Simulation summary

WS2 (tungsten disulfide), substitutional vanadium on the W site in a sheet, 14.3% V doping
functional: HSE06
largest spin moment on one atom: 0.733 μB

ZrTe2 (zirconium ditelluride) (space group P-3m1, no. 164), substitutional I on the Te site (I_Te), 5.56% I doping, +1% biaxial strain in the (0001) plane
functional: LDA
density of states within about 0.4 eV of the Fermi level: 0.355 states/eV per atom

L12 MnNi3 (space group Pm-3m, no. 221), (111) face, 6.2 Å thick film
functional: PBE
work function: 4.8 eV

Mg2ZnO3 (magnesium zinc oxide) (space group P-3m1, no. 164)
functional: LAK
computed widest gap near the Fermi level: 3.661 eV
computed gap between filled and empty levels: 3.661 eV

tetragonal potassium niobate, neutral O-site vacancy (V_O) (next to 1 Nb), 30-site supercell
functional: PBEsol
remark: doubtful: the moment doesn't fit the electron count, so bands are partly filled on this k-mesh
net spin moment of the cell: 0.504 μB
largest spin moment on one atom: 0.040 μB

Fe (iron) (space group Fm-3m, no. 225), (001) face, 11.9 Å thick film
functional: PET-MAD-S 1.6 (machine-learned potential)
surface energy: 3.6 J/m²
lab value: Fe (phase not stated): mean surface energy = 1.95 J/m² (crystal-vapour)

BiSbSeTe2 (space group C2/m), sheet, 2 layers
functional: HSE06@PBE
ionization energy: 5.0 eV

ordered Zn0.25Cd0.75Te (space group P-43m, no. 215)
functional: PBE+D3
energy of mixing from CdTe and ZnTe in the F-43m structure: 5.704 meV/atom